Calculated properties

Within PET-MAD-S 1.6 (machine-learned potential), W₅MoSi₂ (space group #115) is found to have a ΔE_f of -0.10 eV atom⁻¹.
Within DFT (r2SCAN), Ba₂CaMgC₄O₁₂ (space group #6) is found to have a ΔE_f of -2.38 eV atom⁻¹.